Simulation summary

| Compound | System | Method | Remark | C_Q (e²qQ/h) of ⁷¹Ga [MHz] |
|---|---|---|---|---|
| a-InGaZnO4 (low density, 5.53 g/cc) | Ga atom (bonded to 4 O; 2.65 Å from the defect) at interstitial H (charge +1; as a hydroxyl; nearest metals Zn at 2.5 Å, Ga at 2.5 Å, Zn at 2.5 Å, Ga at 2.7 Å and Zn at 3.0 Å) | HSE06 on r²SCAN geometries | such values missed their lab check; a learned potential made the glass; the sign means little, as η is near 1 | 22.2 |